Calculated properties

Fr2LuAgF6 (Fm-3m, No. 225)
functional: DFT-r2SCAN
electron occupation of the 2p subshell per fluorine atom: 5.7
DOS-weighted average of E − E_VBM over occupied F 2p states: -3.31 eV

Ca2MgSn3Te6 (C2/m)
functional: r2SCAN+rVV10
electron effective mass m_e* along the c direction: 0.27 m0
electron effective mass along b: 0.46 m0
electron effective mass perpendicular to the bc plane: 2.1 m0